## CuFeIBr<sub>3</sub> (P1)
r2SCAN+U+rVV10 results
average QTAIM atomic volume of Cu: 15.4 Å^3
average QTAIM atomic volume of Fe: 13.1 Å^3
average QTAIM atomic volume of I: 43.1 Å^3
average QTAIM atomic volume of Br: 35.7 Å^3